First-principles data

formula & symmetry & method & mass per unit volume [g/cm³] & E$_{compound}$ − E$_{competing}$ phases [meV/atom] & atomisation energy per atom [eV per atom] \\
\hline
sodium lutetium fluoride & P3 & DFT-r2SCAN & 6.56 & -41 & 5.44 \\